Relaxed structures from a DFT study of the reaction O-H* + AlMe2(OiPr) → O-AlMe(OiPr)* + CH4 (first ligand exchange) on hydroxylated monoclinic ZrO2(-111), with 4.5 bridging OH per nm²

They can include metastable forms, forms that only their symmetry keeps from distorting, and reference structures, such as a clean host or a free molecule. Many lattices were held, and may come from another functional. Learned potentials proposed many of the starting structures, and made any amorphous part.

A slab (1 Al, 5 C, 25 H, 79 O and 36 Zr atoms), relaxed in r2SCAN+rVV10 with the first 45 atoms held:
146
Lattice="11.9703 0 0 -4.9808 11.1149 0 0 0 27.5" pbc="T T F"
H 0.136 2.003 6.001
H 6.455 5.707 6.001
H 0.808 9.414 6
H 7.439 2.71 6.131
H 1.79 6.416 6.131
H -3.862 10.115 6.135
O -0.314 2.757 6.399
O 6.005 6.461 6.4
O 0.357 10.167 6.4
O 7.946 3.331 6.665
O 2.297 7.037 6.664
O -3.355 10.739 6.665
O 10.665 0.424 7.316
O 5.014 4.129 7.315
O -0.636 7.834 7.316
O 4.15 0.677 7.63
O 8.146 0.699 7.563
Zr 9.684 2.355 7.648
O -1.501 4.382 7.631
O 2.496 4.404 7.561
Zr 4.033 6.059 7.648
O -3.154 8.109 7.562
O 4.819 8.087 7.63
Zr -1.617 9.764 7.648
Zr 3.741 2.632 8.046
Zr -1.91 6.337 8.046
Zr 4.411 10.042 8.046
Zr 6.226 0.108 8.101
Zr 0.575 3.813 8.1
Zr 6.894 7.518 8.101
O 1.75 2.014 8.175
O 8.07 5.719 8.178
O 2.42 9.424 8.178
Zr 0.501 0.4 8.405
Zr 6.821 4.106 8.405
Zr 1.17 7.811 8.405
O 5.89 2.14 8.743
O 0.24 5.845 8.743
O 6.559 9.55 8.743
O -0.659 2.231 9.026
O 5.661 5.936 9.027
O 0.01 9.641 9.027
O 8.57 3.07 9.241
O 2.919 6.775 9.241
O -2.731 10.48 9.24
O 3.788 2.989 9.994
O -1.848 6.718 9.992
O 4.464 10.417 9.983
O 6.672 0.199 10.318
O 1.032 3.888 10.331
O 7.356 7.6 10.315
O 0.251 0.315 10.543
O 6.562 4.018 10.544
O 0.909 7.724 10.549
Zr 5.559 2.032 10.845
Zr 6.229 9.437 10.836
Zr -0.099 5.743 10.877
O -1.401 4.169 11.034
O 4.92 7.877 11.038
O 4.246 0.46 11.07
Zr -0.281 2.332 11.171
Zr 6.041 6.041 11.168
Zr 0.396 9.744 11.18
Zr 8.617 3.558 11.259
Zr 2.967 7.253 11.254
Zr -2.679 10.956 11.281
O 9.732 1.738 11.394
O 4.083 5.424 11.396
O -1.56 9.142 11.443
Zr 8.425 0.17 11.573
Zr 2.77 3.856 11.592
Zr -2.853 7.551 11.589
O 1.779 1.844 11.922
O 8.105 5.579 11.888
O 2.459 9.287 11.862
O 7.298 1.998 12.113
O 1.657 5.694 12.11
O -4.01 9.398 12.103
O 4.551 2.906 12.44
O 5.244 10.377 12.413
O -1.105 6.607 12.475
O -0.239 2.763 13.204
O 6.076 6.457 13.186
O 0.441 10.185 13.221
O 8.979 3.648 13.398
O 3.332 7.357 13.388
O -2.384 11.031 13.519
O 8.099 0.039 13.666
O 2.427 3.736 13.691
O -3.168 7.463 13.695
Zr 7.825 5.478 14.029
Zr 2.205 9.164 14.012
Zr 1.498 1.769 14.068
O 0.907 7.572 14.24
Zr 7.793 2.085 14.333
O 6.594 3.878 14.332
Zr 2.08 5.772 14.319
Zr -3.642 9.431 14.297
Zr 4.589 3.276 14.376
Zr 5.222 10.653 14.367
Zr -1.073 6.992 14.49
O 0.278 0.134 14.589
O 6.36 8.836 14.559
O 0.143 5.165 14.737
O 5.842 1.499 14.815
O 9.822 1.508 14.808
Zr -1.358 3.564 14.785
O 4.171 5.213 14.789
Zr 4.942 7.234 14.769
Zr -0.569 11.043 14.829
O -1.586 9.046 15.049
O 3.322 1.762 15.105
O -2.347 5.467 15.113
O 3.966 9.181 15.156
O 6.732 6.354 15.745
O 1.177 9.969 15.688
O 0.354 2.627 15.78
O 8.681 3.141 16.044
O 2.956 6.829 16.011
H 7.304 7.028 16.147
H 0.124 1.88 16.346
H 8.234 3.899 16.441
H 2.482 7.56 16.425
O -3.605 8.9 16.402
H 0.03 6.634 16.535
H 1.561 10.253 16.52
O -1.195 10.68 16.898
Al -1.839 8.926 17.014
H 7.668 9.048 17.047
C -0.621 7.276 17.146
H 4.975 2.047 17.217
H 2.411 1.937 17.341
H -1.115 6.584 17.836
H 0.121 7.819 17.756
H 5.935 0.787 18.008
C 3.791 0.432 18.058
H 1.639 0.518 18.089
C 2.488 1.207 18.147
C 4.998 1.351 18.059
C -2.389 8.821 18.947
H -1.117 10.886 18.927
H 5.012 1.935 18.983
H 2.428 1.734 19.104
H -2.941 7.879 19.087
H -3.054 9.616 19.312
H -1.557 8.769 19.66

A slab (1 Al, 5 C, 25 H, 79 O and 36 Zr atoms), relaxed in r2SCAN+rVV10 with the first 45 atoms held:
146
Lattice="11.9703 0 0 -4.9808 11.1149 0 0 0 27.5" pbc="T T F"
H 0.136 2.003 6.001
H 6.455 5.707 6.001
H 0.808 9.414 6
H 7.439 2.71 6.131
H 1.79 6.416 6.131
H -3.862 10.115 6.135
O -0.314 2.757 6.399
O 6.005 6.461 6.4
O 0.357 10.167 6.4
O 7.946 3.331 6.665
O 2.297 7.037 6.664
O -3.355 10.739 6.665
O 10.665 0.424 7.316
O 5.014 4.129 7.315
O -0.636 7.834 7.316
O 4.15 0.677 7.63
O 8.146 0.699 7.563
Zr 9.684 2.355 7.648
O -1.501 4.382 7.631
O 2.496 4.404 7.561
Zr 4.033 6.059 7.648
O -3.154 8.109 7.562
O 4.819 8.087 7.63
Zr -1.617 9.764 7.648
Zr 3.741 2.632 8.046
Zr -1.91 6.337 8.046
Zr 4.411 10.042 8.046
Zr 6.226 0.108 8.101
Zr 0.575 3.813 8.1
Zr 6.894 7.518 8.101
O 1.75 2.014 8.175
O 8.07 5.719 8.178
O 2.42 9.424 8.178
Zr 0.501 0.4 8.405
Zr 6.821 4.106 8.405
Zr 1.17 7.811 8.405
O 5.89 2.14 8.743
O 0.24 5.845 8.743
O 6.559 9.55 8.743
O -0.659 2.231 9.026
O 5.661 5.936 9.027
O 0.01 9.641 9.027
O 8.57 3.07 9.241
O 2.919 6.775 9.241
O -2.731 10.48 9.24
O 3.787 2.982 9.999
O -1.848 6.721 9.987
O 4.459 10.427 9.978
O 6.67 0.202 10.316
O 1.041 3.879 10.331
O 7.345 7.586 10.304
O 0.251 0.326 10.541
O 6.563 4.02 10.545
O 0.912 7.721 10.548
Zr 5.555 2.031 10.847
Zr -0.082 5.731 10.846
Zr 6.229 9.441 10.836
O -1.396 4.171 11.023
O 4.92 7.875 11.046
O 4.247 0.457 11.087
Zr -0.28 2.329 11.179
Zr 6.038 6.037 11.171
Zr 0.397 9.745 11.175
Zr 8.62 3.569 11.259
Zr 2.97 7.251 11.257
Zr -2.686 10.937 11.294
O 9.732 1.749 11.403
O 4.077 5.419 11.395
O -1.546 9.134 11.446
Zr 8.424 0.177 11.569
Zr 2.772 3.851 11.604
Zr -2.881 7.572 11.573
O 1.788 1.824 11.948
O 8.106 5.589 11.892
O 2.46 9.285 11.865
O -4.007 9.399 12.045
O 7.299 2.009 12.118
O 1.654 5.69 12.117
O -1.1 6.593 12.431
O 5.226 10.389 12.396
O 4.563 2.914 12.45
O -0.226 2.791 13.208
O 6.066 6.424 13.197
O 0.456 10.199 13.219
O 8.982 3.668 13.403
O 3.341 7.353 13.394
O -2.37 10.983 13.589
O 8.096 0.048 13.669
O 2.435 3.739 13.702
O -3.155 7.478 13.678
Zr 7.823 5.503 14.04
Zr 2.214 9.169 14.012
Zr 1.507 1.751 14.081
Zr 7.808 2.103 14.327
Zr 2.106 5.773 14.338
O 0.938 7.566 14.258
Zr 5.215 10.66 14.35
Zr 4.597 3.282 14.388
O 6.606 3.887 14.373
Zr -1.036 6.937 14.37
Zr -3.688 9.406 14.431
O 0.245 0.152 14.535
O 6.32 8.828 14.457
O 5.857 1.496 14.84
O 9.82 1.524 14.792
Zr -1.351 3.563 14.794
O 0.158 5.185 14.789
O 4.175 5.211 14.815
Zr 4.947 7.246 14.784
Zr -0.536 11.05 14.818
O 3.339 1.768 15.113
O -2.329 5.484 15.116
O -1.397 8.929 15.057
O 3.961 9.193 15.165
O 1.194 9.972 15.723
O 0.351 2.613 15.789
O 6.756 6.426 15.751
O 2.979 6.845 16.027
O 8.71 3.151 16.055
H 7.278 7.129 16.182
H 0.103 1.855 16.334
H 8.266 3.914 16.447
H 2.521 7.6 16.415
O -3.624 9.06 16.38
H 1.704 10.443 16.388
Al -1.928 9.013 16.78
O -1.276 10.689 16.901
H 2.301 1.898 17.408
H 4.866 1.965 17.392
H -0.563 6.902 17.387
C -1.171 7.634 17.94
H 1.48 0.436 18.007
C 3.63 0.353 18.113
H 5.768 0.678 18.217
C 2.321 1.117 18.171
C 4.84 1.257 18.225
H -1.936 7.057 18.469
H -0.497 8.055 18.695
H 7.757 9.223 18.809
H -1.321 10.748 18.946
H 2.198 1.584 19.153
H 4.804 1.827 19.157
C -3.996 9.172 19.877
H -2.918 9.094 20.03
H 7.494 8.291 20.303
H -4.368 10.067 20.377

A slab (1 Al, 5 C, 25 H, 79 O and 36 Zr atoms), relaxed in r2SCAN+rVV10 with the first 45 atoms held:
146
Lattice="11.9703 0 0 -4.9808 11.1149 0 0 0 27.5" pbc="T T F"
H 0.136 2.003 6.001
H 6.455 5.707 6.001
H 0.808 9.414 6
H 7.439 2.711 6.131
H 1.79 6.416 6.131
H -3.862 10.115 6.135
O -0.314 2.757 6.399
O 6.005 6.461 6.4
O 0.357 10.167 6.4
O 7.946 3.331 6.665
O 2.297 7.037 6.664
O -3.355 10.739 6.665
O 10.665 0.424 7.316
O 5.014 4.129 7.315
O -0.636 7.834 7.316
O 4.149 0.677 7.63
O 8.146 0.699 7.563
Zr 9.684 2.355 7.648
O -1.501 4.382 7.631
O 2.496 4.404 7.561
Zr 4.033 6.059 7.648
O -3.155 8.109 7.562
O 4.819 8.087 7.63
Zr -1.617 9.764 7.647
Zr 3.741 2.632 8.046
Zr -1.91 6.337 8.046
Zr 4.411 10.042 8.046
Zr 6.226 0.108 8.101
Zr 0.575 3.813 8.1
Zr 6.894 7.518 8.101
O 1.751 2.014 8.175
O 8.07 5.719 8.178
O 2.42 9.424 8.178
Zr 0.501 0.4 8.405
Zr 6.821 4.106 8.405
Zr 1.17 7.811 8.405
O 5.89 2.14 8.743
O 0.24 5.845 8.743
O 6.559 9.55 8.743
O -0.659 2.231 9.026
O 5.661 5.936 9.027
O 0.01 9.641 9.027
O 8.57 3.07 9.241
O 2.919 6.775 9.241
O -2.731 10.48 9.241
O 3.788 2.994 9.995
O -1.845 6.719 9.992
O 4.467 10.421 9.984
O 6.674 0.2 10.317
O 1.035 3.893 10.329
O 7.355 7.6 10.312
O 0.251 0.318 10.544
O 6.56 4.017 10.544
O 0.909 7.722 10.55
Zr 5.557 2.033 10.847
Zr 6.229 9.439 10.836
Zr -0.09 5.74 10.868
O -1.401 4.173 11.029
O 4.921 7.876 11.034
O 4.245 0.461 11.055
Zr -0.28 2.337 11.173
Zr 6.039 6.039 11.168
Zr 0.397 9.746 11.174
Zr 8.618 3.558 11.259
Zr 2.968 7.251 11.258
Zr -2.68 10.961 11.279
O 9.736 1.738 11.398
O 4.083 5.422 11.398
O -1.559 9.142 11.439
Zr 8.426 0.171 11.574
Zr 2.77 3.856 11.601
Zr -2.863 7.558 11.578
O 1.777 1.853 11.92
O 8.103 5.578 11.879
O 2.467 9.284 11.857
O 7.3 1.998 12.113
O 1.653 5.693 12.119
O -4.007 9.4 12.099
O 4.547 2.897 12.449
O 5.246 10.366 12.418
O -1.104 6.61 12.47
O -0.234 2.789 13.205
O 6.076 6.466 13.188
O 0.462 10.209 13.201
O 8.986 3.653 13.397
O 3.335 7.353 13.393
O -2.382 11.048 13.5
O 8.106 0.043 13.668
O 2.429 3.741 13.704
O -3.193 7.451 13.679
Zr 7.828 5.474 14.022
Zr 2.217 9.171 14.003
Zr 1.506 1.775 14.07
Zr 7.792 2.084 14.333
O 6.592 3.872 14.309
Zr 2.084 5.778 14.344
O 0.915 7.587 14.252
Zr -3.595 9.427 14.296
Zr 4.592 3.265 14.389
Zr -1.073 7.004 14.441
Zr 5.243 10.653 14.369
O 0.292 0.136 14.571
O 6.388 8.837 14.62
O 9.831 1.509 14.812
Zr -1.351 3.573 14.788
O 0.145 5.192 14.783
O 4.175 5.207 14.803
Zr 4.954 7.238 14.773
Zr -0.585 10.991 14.816
O 5.859 1.49 14.855
O -1.554 9.036 14.906
O 3.328 1.743 15.101
O -2.348 5.48 15.105
O 3.976 9.185 15.144
O 1.188 9.963 15.706
O 0.351 2.616 15.787
O 6.734 6.329 15.753
O 8.683 3.152 16.041
O 2.973 6.844 16.021
H 7.299 6.985 16.187
H 0.08 1.844 16.3
H 8.234 3.909 16.439
H 2.512 7.587 16.429
O -3.568 9.041 16.448
H 1.685 10.476 16.35
H 0.039 7.774 16.708
H 7.59 9.208 16.935
O -1.244 10.73 16.916
H -1.346 6.67 17.036
H 4.847 1.313 17.186
C -0.832 7.592 17.356
Al -2.033 9.166 17.463
H 2.472 1.852 17.595
C 4.238 0.642 17.809
H -0.409 7.321 18.332
C 3.096 1.448 18.395
H 0.953 10.544 18.411
C 5.144 0.033 18.866
H 3.49 2.286 18.978
H 2.486 0.829 19.055
C -2.917 9.312 19.234
H -3.742 10.036 19.273
H -3.366 8.33 19.447
H 5.612 0.822 19.46
H -0.403 10.505 19.545
H -2.278 9.531 20.096

A slab (1 Al, 5 C, 25 H, 79 O and 36 Zr atoms), relaxed in r2SCAN+rVV10 with the first 45 atoms held:
146
Lattice="11.9703 0 0 -4.9808 11.1149 0 0 0 27.5" pbc="T T F"
H 0.136 2.003 6.001
H 6.455 5.707 6.001
H 0.808 9.414 6
H 7.439 2.711 6.131
H 1.79 6.416 6.131
H -3.862 10.115 6.135
O -0.314 2.757 6.399
O 6.005 6.461 6.4
O 0.357 10.167 6.4
O 7.946 3.331 6.665
O 2.297 7.037 6.664
O -3.355 10.739 6.665
O 10.665 0.424 7.316
O 5.014 4.129 7.315
O -0.636 7.834 7.316
O 4.149 0.677 7.63
O 8.146 0.699 7.563
Zr 9.684 2.355 7.648
O -1.501 4.382 7.631
O 2.496 4.404 7.561
Zr 4.033 6.059 7.648
O -3.155 8.109 7.562
O 4.819 8.087 7.63
Zr -1.617 9.764 7.647
Zr 3.741 2.632 8.046
Zr -1.91 6.337 8.046
Zr 4.411 10.042 8.046
Zr 6.226 0.108 8.101
Zr 0.575 3.813 8.1
Zr 6.894 7.518 8.101
O 1.751 2.014 8.175
O 8.07 5.719 8.178
O 2.42 9.424 8.178
Zr 0.501 0.4 8.405
Zr 6.821 4.106 8.405
Zr 1.17 7.811 8.405
O 5.89 2.14 8.743
O 0.24 5.845 8.743
O 6.559 9.55 8.743
O -0.659 2.231 9.026
O 5.661 5.936 9.027
O 0.01 9.641 9.027
O 8.57 3.07 9.241
O 2.919 6.775 9.241
O -2.731 10.48 9.241
O 3.788 2.996 9.994
O -1.844 6.719 9.993
O 4.469 10.423 9.983
O 6.674 0.2 10.315
O 1.034 3.893 10.33
O 7.357 7.601 10.313
O 0.251 0.318 10.545
O 6.56 4.018 10.544
O 0.909 7.723 10.549
Zr 5.556 2.033 10.845
Zr 6.23 9.44 10.837
Zr -0.091 5.741 10.868
O -1.4 4.172 11.029
O 4.921 7.875 11.026
O 4.244 0.461 11.051
Zr -0.281 2.337 11.176
Zr 6.039 6.041 11.167
Zr 0.397 9.746 11.175
Zr 8.617 3.558 11.259
Zr 2.97 7.255 11.255
Zr -2.679 10.96 11.28
O 9.736 1.738 11.399
O 4.084 5.423 11.402
O -1.557 9.141 11.442
Zr 8.426 0.17 11.572
Zr 2.77 3.856 11.599
Zr -2.862 7.557 11.58
O 1.775 1.852 11.922
O 8.103 5.581 11.878
O 2.468 9.286 11.852
O 7.298 1.998 12.11
O 1.654 5.696 12.115
O -4.004 9.398 12.099
O 4.542 2.893 12.447
O 5.237 10.355 12.42
O -1.104 6.601 12.475
O -0.243 2.785 13.212
O 6.08 6.476 13.187
O 0.467 10.22 13.199
O 8.979 3.655 13.392
O 3.346 7.362 13.388
O -2.363 11.047 13.503
O 8.104 0.047 13.667
O 2.429 3.75 13.701
O -3.188 7.453 13.685
Zr 7.83 5.474 14.019
Zr 2.224 9.178 13.999
Zr 1.5 1.767 14.07
O 0.915 7.594 14.218
Zr 7.781 2.087 14.325
O 6.584 3.878 14.296
Zr 2.088 5.791 14.328
Zr -3.594 9.429 14.296
Zr 4.585 3.272 14.385
Zr -1.065 7.007 14.447
Zr 5.245 10.663 14.37
O 0.284 0.139 14.499
O 6.393 8.843 14.633
O 9.825 1.523 14.791
Zr -1.362 3.554 14.797
O 0.166 5.212 14.841
O 4.173 5.214 14.81
Zr 4.96 7.246 14.773
Zr -0.582 10.999 14.813
O 5.847 1.499 14.854
O -1.551 9.037 14.919
O 3.314 1.758 15.112
O -2.338 5.467 15.095
O 3.979 9.188 15.144
O 1.188 9.958 15.695
O 0.375 2.629 15.783
O 6.739 6.328 15.753
O 8.664 3.151 16.035
O 2.961 6.851 16.017
H 7.3 6.987 16.187
H 0.872 3.274 16.3
H 8.214 3.907 16.434
H 2.501 7.596 16.424
H 1.662 10.422 16.39
O -3.556 9.063 16.451
H 0.069 7.745 16.664
O -1.213 10.737 16.918
H -1.324 6.656 17.014
H 7.613 9.238 16.954
H 4.72 1.41 17.188
C -0.801 7.578 17.318
Al -1.998 9.159 17.433
H 2.26 1.638 17.603
C 4.176 0.689 17.811
H -0.375 7.315 18.295
C 2.965 1.387 18.399
H 1.024 10.802 18.419
C 5.13 0.163 18.869
H 3.272 2.31 18.9
H 2.46 0.751 19.129
C -2.84 9.251 19.23
H -3.684 9.948 19.31
H -3.251 8.251 19.434
H 5.48 0.986 19.5
H -0.343 10.544 19.511
H -2.181 9.47 20.077

A slab (1 Al, 5 C, 25 H, 79 O and 36 Zr atoms), relaxed in r2SCAN+rVV10 with the first 45 atoms held:
146
Lattice="11.9703 0 0 -4.9808 11.1149 0 0 0 27.5" pbc="T T F"
H 0.136 2.003 6.001
H 6.455 5.707 6.001
H 0.808 9.414 6
H 7.439 2.711 6.131
H 1.79 6.416 6.131
H -3.862 10.115 6.135
O -0.314 2.757 6.399
O 6.005 6.461 6.4
O 0.357 10.167 6.4
O 7.946 3.331 6.665
O 2.297 7.037 6.664
O -3.355 10.739 6.665
O 10.665 0.424 7.316
O 5.014 4.129 7.315
O -0.636 7.834 7.316
O 4.149 0.677 7.63
O 8.146 0.699 7.563
Zr 9.684 2.355 7.648
O -1.501 4.382 7.631
O 2.496 4.404 7.561
Zr 4.033 6.059 7.648
O -3.155 8.109 7.562
O 4.819 8.087 7.63
Zr -1.617 9.764 7.647
Zr 3.741 2.632 8.046
Zr -1.91 6.337 8.046
Zr 4.411 10.042 8.046
Zr 6.226 0.108 8.101
Zr 0.575 3.813 8.1
Zr 6.894 7.518 8.101
O 1.751 2.014 8.175
O 8.07 5.719 8.178
O 2.42 9.424 8.178
Zr 0.501 0.4 8.405
Zr 6.821 4.106 8.405
Zr 1.17 7.811 8.405
O 5.89 2.14 8.743
O 0.24 5.845 8.743
O 6.559 9.55 8.743
O -0.659 2.231 9.026
O 5.661 5.936 9.027
O 0.01 9.641 9.027
O 8.57 3.07 9.241
O 2.919 6.775 9.241
O -2.731 10.48 9.241
O 3.788 2.991 9.993
O -1.847 6.718 9.994
O 4.466 10.42 9.981
O 6.671 0.199 10.316
O 1.032 3.888 10.333
O 7.358 7.6 10.315
O 0.251 0.315 10.545
O 6.562 4.02 10.544
O 0.908 7.724 10.549
Zr 5.558 2.033 10.843
Zr 6.23 9.438 10.836
Zr -0.099 5.744 10.877
O -1.4 4.169 11.034
O 4.92 7.876 11.03
O 4.246 0.46 11.065
Zr -0.281 2.332 11.175
Zr 6.041 6.042 11.167
Zr 0.396 9.745 11.179
Zr 8.618 3.559 11.259
Zr 2.969 7.256 11.252
Zr -2.678 10.956 11.282
O 9.733 1.738 11.396
O 4.082 5.424 11.398
O -1.558 9.14 11.444
Zr 8.425 0.17 11.57
Zr 2.769 3.856 11.591
Zr -2.853 7.551 11.59
O 1.78 1.843 11.925
O 8.105 5.583 11.887
O 2.459 9.288 11.857
O 7.298 2 12.109
O 1.656 5.697 12.11
O -4.007 9.396 12.101
O 4.549 2.905 12.438
O 5.232 10.363 12.412
O -1.104 6.6 12.482
O -0.243 2.765 13.213
O 6.078 6.465 13.187
O 0.443 10.192 13.217
O 8.977 3.655 13.394
O 3.338 7.363 13.385
O -2.365 11.029 13.523
O 8.095 0.043 13.663
O 2.429 3.743 13.69
O -3.166 7.465 13.699
Zr 7.827 5.479 14.027
Zr 2.209 9.17 14.007
Zr 1.496 1.76 14.071
O 0.906 7.581 14.225
Zr 7.789 2.089 14.32
O 6.59 3.882 14.321
Zr 2.085 5.783 14.308
Zr -3.641 9.433 14.295
Zr 4.585 3.28 14.373
Zr 5.222 10.66 14.364
O 0.268 0.136 14.504
Zr -1.068 6.996 14.494
O 6.362 8.841 14.573
O 5.837 1.503 14.811
O 9.817 1.52 14.782
Zr -1.362 3.552 14.796
O 0.16 5.182 14.793
O 4.169 5.217 14.798
Zr 4.947 7.242 14.77
Zr -0.567 11.042 14.829
O 3.317 1.772 15.115
O -2.34 5.458 15.109
O -1.581 9.046 15.055
O 3.966 9.183 15.153
O 6.735 6.353 15.746
O 1.187 9.969 15.686
O 0.366 2.609 15.778
O 8.671 3.138 16.04
O 2.946 6.836 16.01
H 7.302 7.024 16.159
H 0.865 3.183 16.371
H 8.224 3.894 16.44
H 2.472 7.572 16.416
O -3.603 8.936 16.403
H 0.041 6.685 16.542
H 1.602 10.328 16.474
O -1.165 10.68 16.91
Al -1.84 8.942 17.025
H 7.671 9.099 17.044
H 5.344 1.807 17.231
C -0.622 7.299 17.169
H 2.767 2.1 17.407
H -1.108 6.588 17.845
H 0.109 7.844 17.79
C 3.92 0.405 18.085
H 6.091 0.476 18.134
H 1.792 0.779 18.07
C 5.236 1.16 18.105
C 2.725 1.336 18.186
C -2.422 8.848 18.95
H -1.08 10.841 18.942
H 5.29 1.784 19.002
H -3.002 7.921 19.077
H 2.715 1.825 19.165
H -3.071 9.663 19.3
H -1.607 8.773 19.681

A slab (1 Al, 5 C, 25 H, 79 O and 36 Zr atoms), relaxed in r2SCAN+rVV10 with the first 45 atoms held:
146
Lattice="11.9703 0 0 -4.9808 11.1149 0 0 0 27.5" pbc="T T F"
H 0.136 2.003 6.001
H 6.455 5.707 6.001
H 0.808 9.414 6
H 7.439 2.71 6.131
H 1.79 6.416 6.131
H -3.862 10.115 6.135
O -0.314 2.757 6.399
O 6.005 6.461 6.4
O 0.357 10.167 6.4
O 7.946 3.331 6.665
O 2.297 7.037 6.664
O -3.355 10.739 6.665
O 10.665 0.424 7.316
O 5.014 4.129 7.315
O -0.636 7.834 7.316
O 4.15 0.677 7.63
O 8.146 0.699 7.563
Zr 9.684 2.355 7.648
O -1.501 4.382 7.631
O 2.496 4.404 7.561
Zr 4.033 6.059 7.648
O -3.154 8.109 7.562
O 4.819 8.087 7.63
Zr -1.617 9.764 7.648
Zr 3.741 2.632 8.046
Zr -1.91 6.337 8.046
Zr 4.411 10.042 8.046
Zr 6.226 0.108 8.101
Zr 0.575 3.813 8.1
Zr 6.894 7.518 8.101
O 1.75 2.014 8.175
O 8.07 5.719 8.178
O 2.42 9.424 8.178
Zr 0.501 0.4 8.405
Zr 6.821 4.106 8.405
Zr 1.17 7.811 8.405
O 5.89 2.14 8.743
O 0.24 5.845 8.743
O 6.559 9.55 8.743
O -0.659 2.231 9.026
O 5.661 5.936 9.027
O 0.01 9.641 9.027
O 8.57 3.07 9.241
O 2.919 6.775 9.241
O -2.731 10.48 9.24
O 3.796 3.01 9.984
O -1.861 6.702 9.992
O 4.474 10.423 9.994
O 6.685 0.19 10.313
O 1.024 3.904 10.314
O 7.354 7.599 10.33
O 0.239 0.312 10.547
O 6.569 4.021 10.545
O 0.909 7.722 10.545
Zr 5.555 2.029 10.839
Zr -0.09 5.736 10.844
Zr 6.228 9.446 10.866
O 4.25 0.465 11.032
O -1.409 4.167 11.049
O 4.921 7.877 11.035
Zr -0.276 2.337 11.172
Zr 6.039 6.04 11.177
Zr 0.389 9.744 11.166
Zr 8.618 3.55 11.28
Zr 2.969 7.259 11.261
Zr -2.682 10.962 11.257
O 9.741 1.73 11.444
O 4.086 5.439 11.399
O -1.57 9.131 11.403
Zr 8.434 0.147 11.58
Zr 2.773 3.871 11.578
Zr -2.88 7.562 11.596
O 1.793 1.875 11.859
O 8.094 5.556 11.92
O 2.454 9.283 11.879
O 7.294 1.987 12.099
O 1.649 5.7 12.11
O -4.001 9.404 12.121
O 4.566 2.942 12.424
O -1.11 6.603 12.438
O 5.223 10.315 12.475
O -0.198 2.819 13.19
O 6.076 6.488 13.213
O 0.428 10.173 13.185
O 3.324 7.355 13.396
O -2.325 11.067 13.393
O 8.936 3.635 13.502
O 8.108 0.04 13.683
O 2.452 3.747 13.673
O -3.228 7.452 13.696
Zr 1.544 1.773 14.016
Zr 2.173 9.174 14.022
Zr 7.815 5.47 14.072
O 0.249 0.183 14.284
Zr 7.705 2.016 14.299
Zr 2.131 5.788 14.335
O 0.934 7.581 14.316
Zr -3.56 9.493 14.329
Zr 4.572 3.248 14.376
Zr -1.071 6.97 14.377
Zr 5.248 10.705 14.442
O 6.602 3.841 14.495
O 5.728 1.43 14.641
Zr -1.252 3.6 14.797
O 0.179 5.204 14.794
O 4.177 5.224 14.791
Zr 4.958 7.255 14.799
O -1.481 8.916 14.79
O 6.483 8.912 14.844
Zr -0.694 10.945 14.772
O 9.749 1.617 14.925
O 3.314 1.759 15.134
O -2.347 5.467 15.122
O 3.979 9.172 15.1
O 0.514 2.608 15.696
O 6.692 6.322 15.787
O 1.083 10.032 15.754
O 3.021 6.854 16.039
O -2.643 10.539 16.033
H 1.637 10.696 16.189
H 7.193 6.957 16.31
H 0.235 2.07 16.444
H 2.571 7.611 16.434
H 1.924 0.186 16.454
O 7.747 1.697 16.463
H 11.348 0.172 16.731
O 10.14 3.309 16.92
H 6.945 1.895 16.958
H 4.893 10.372 17.101
H -0.82 5.07 17.157
C 10.456 0.151 17.38
Al 9.298 1.772 17.449
H 8.712 5.383 17.625
C -1.371 4.372 17.799
H 0.467 3.372 18.343
C 9.421 5.106 18.409
H 5.867 11.015 18.375
C -0.401 3.824 18.83
H -2.202 6.017 18.906
H 8.909 4.486 19.147
C 8.483 1.898 19.251
H 7.651 2.611 19.328
H 8.059 0.91 19.488
H -0.883 3.08 19.468
H -0.04 4.634 19.47
H 9.161 2.129 20.079
